Simulation summary

formula & symmetry & functional & computed smallest direct band-gap energy Eg,dir [eV] \\
\hline
C16H30N2NiO10 & P-1 & HSE06 & 4.69 \\